When CuGeBi2 [I-42d] is calculated with MACE-MPA-0 (machine-learned potential), the formation energy per atom is 0.2 eV per atom.
When Na2CdSiSe4 [I-42m] is calculated with LAK, the formation energy per atom is -0.9 eV per atom.
We ran DFT (PBEsol) on Sc5Co4In [P4/mmm] and found that its formation energy per atom is -0.4 eV per atom.
We ran DFT (PBEsol) on WMo2O8 [C2/m] and found that its formation energy per atom is -2.0 eV per atom.
We ran PET-MAD-S 1.6 (machine-learned potential) on WSn4C5 [P3m1] and found that its formation energy per atom is 0.8 eV per atom.
When AlSi4Mo5 [P4/mmm] is calculated with DFT (PBEsol), the formation energy per atom is -0.1 eV per atom.
When Al3Si5N9O [Pbcm] is calculated with HSE06 hybrid DFT, the formation energy per atom is -1.1 eV per atom.
We ran DFT (PBEsol) on UAs2 [Pnma] and found that its formation energy per atom is -0.5 eV per atom. In the lab, UAs2 (P4/nmm) shows a formation enthalpy of -251 kJ/mol, or -0.8671 eV/atom (298 K).